{"compound": "Tl2TeCl4I2", "space_group": "I4/m", "method": "DFT (r2SCAN)", "hole mass (harmonic mean over directions) [m_e]": 1.264, "shear modulus (Hill average) [GPa]": 6.46, "Young's modulus (Hill average) [GPa]": 16.75, "elastic constant C11 [GPa]": 22.23, "elastic constant C12 [GPa]": 5.22}
{"compound": "RuMo2Te4", "space_group": "No. 2", "method": "BEEF-vdW", "remark": "doubtful: it includes the strain energy of another functional's geometry", "energy of formation [eV/atom]": -0.27}
{"compound": "Ga2AlTi6N3", "space_group": "No. 12", "system": "C2/m-type order, 33% pairs of dissimilar atoms", "method": "hybrid DFT (HSE06)", "remark": "doubtful: it includes the strain energy of another functional's geometry", "energy relative to the C2/m order with 67% unlike pairs [meV/atom]": -0.757}
{"compound": "Al5Cu2AgNi2", "space_group": "No. 12", "system": "-1.2% (010) biaxial strain", "method": "DFT (PBEsol)", "remark": "doubtful", "energy relative to the unstrained cell [meV/atom]": 3.306}
{"compound": "Cu9Hg2Ge", "space_group": "P4/mmm", "method": "optB88-vdW", "density of states within about 0.4 eV of the Fermi level [states/eV per atom]": 0.289}
{"compound": "Fe4CoNi15", "space_group": "P4/mmm", "system": "at 12 GPa", "method": "hybrid DFT (HSE06)", "volume [Å³/atom]": 10.6}
{"compound": "NbYPb2O6", "space_group": "No. 12", "system": "+0.8% (001) biaxial strain", "method": "TM", "theoretical band gap [eV]": 2.06}
{"compound": "C54 titanium digermanide", "method": "DFT (r2SCAN)", "density of states within about 0.2 eV of the Fermi level [states/eV per atom]": 0.328}